Calculated properties

intermetallic BaWCu₂ (P3̄m1) / r²SCAN / cell volume per atom 23.9 Å3/atom
yttrium manganese phosphide (Y₂Mn₃P₄) (P6₃/mmc) / r²SCAN+rVV10 / cell volume per atom 17.1 Å3/atom
SnGe2 (P-3) / r²SCAN / cell volume per atom 26.8 Å3/atom
SrP₂Se₇ (P2₁), NM calculation / r²SCAN / cell volume per atom 29.4 Å3/atom
calcium vanadium oxide (Ca₄V₃O₇) (Immm) / r²SCAN+U / cell volume per atom 12.6 Å3/atom
V₄BS₈ (F4̄3m) / r²SCAN / cell volume per atom 16.0 Å3/atom
nickel palladium silicide (NiPdSi) (P4/nmm) / r²SCAN / cell volume per atom 12.6 Å3/atom
ZrO₂(NO₂) (Pmmn) / r²SCAN+rVV10 / cell volume per atom 14.0 Å3/atom
Sb2Po2Se (R-3m) / r²SCAN+D4 / cell volume per atom 32.4 Å3/atom
Nb2O3 (C2/c) / r²SCAN / cell volume per atom 11.3 Å3/atom
hafnium aluminum phosphide (Hf₆AlP₂) (Pnma) / r²SCAN+rVV10 / cell volume per atom 18.6 Å3/atom
strontium cobalt manganese nitride (SrCoMnN₂) (P2/c) / r²SCAN / cell volume per atom 13.5 Å3/atom
lanthanum iron telluride (La₂FeTe₄) (P1̄) / r²SCAN+rVV10 / cell volume per atom 33.1 Å3/atom
indium titanium nitride (InTiN₂) (P3) / r²SCAN / cell volume per atom 12.9 Å3/atom
BiSb2S5 (Ama2) / r²SCAN+rVV10 / cell volume per atom 25.3 Å3/atom
Cu₄SiO₆ (I4̄2d) / r²SCAN+U / cell volume per atom 10.9 Å3/atom
chromium vanadium oxide (CrVO₃) (R3c) / r²SCAN+U / cell volume per atom 9.9 Å3/atom
B₂SeS₂ (I4̄2d), NM calculation / r²SCAN+rVV10 / cell volume per atom 19.7 Å3/atom
Fe2F5 (P-1) / r²SCAN+U / cell volume per atom 13.2 Å3/atom
Ta4V13Cr3B16 (I4/m) / r²SCAN / cell volume per atom 10.0 Å3/atom
Sr4O3 (I-43m) / r²SCAN / cell volume per atom 21.2 Å3/atom
hafnium telluride (Hf₂Te₅) (R3̄m) / r²SCAN+rVV10 / cell volume per atom 31.9 Å3/atom
intermetallic La₂PdAg₂Bi₄ (P4/nmm) / r²SCAN+rVV10 / cell volume per atom 26.8 Å3/atom
indium tungsten nitride (In₂WN₄) (Pnma) / r²SCAN / cell volume per atom 13.8 Å3/atom